LaFe₂Zn₂C in P4/mmm, tetragonal; DFT (PBEsol) (remark: without LO-TO splitting); highest phonon wavenumber at q = 0 (without LO–TO splitting): 533 cm^-1
C₃H₆Cl₆Si₃ in P1̄, triclinic, at 1 GPa; r2SCAN+D3(BJ); lowest zone-center optical phonon frequency (negative if imaginary): 48.15 cm^-1
ScBi₂S₄ in R3̄m, rhombohedral; rVV10; lowest zone-center optical phonon frequency (negative if imaginary): 22.02 cm^-1
Cs₂TlI₃ in Immm, orthorhombic; HSE06 hybrid DFT; calculated band-gap energy: 4.23 eV
CeWO₄ in C2/c, monoclinic; CHGNet 0.3.0 (machine-learned potential); atomic volume: 13.4 A^3/atom
La₃Cu₃Sb₄ in I4̄3d, cubic; PBE0; photon energy at which the absorption coefficient reaches 10 μm⁻¹: 1.846 eV; reflectance at 589 nm: 48.71 %; optical constant n at 589 nm: 5.443; extinction coefficient κ (λ = 589 nm): 0.966; optical constant n at 193 nm: 1.556; extinction coefficient κ (λ = 193 nm): 2.526
C₂H₆N₁₀O₂ in P1̄, triclinic, (001)-plane biaxial strain: -2%; r2SCAN+D4; electron effective mass: 3.21 mₑ
MgSnO₂ in I4mm, tetragonal; rev-vdW-DF2; calculated lowest direct bandgap: 2.043 eV
SiH3Cl in Cmc21; HSE12; calculated lowest direct bandgap: 7.352 eV
TiMoS₂Te₂ in P6̄m2, hexagonal, using the ZrMoS₂Te₂ cell parameters; r2SCAN+rVV10; magnetization M: 0.02 μ_B/atom
La₃Cd₂Sn₂ in Immm, orthorhombic; MACE-MPA-0 (machine-learned potential); atomic volume: 31.1 A^3/atom
HfRu₃C in Pm3̄m, cubic; r2SCAN meta-GGA; atomic volume: 13.4 A^3/atom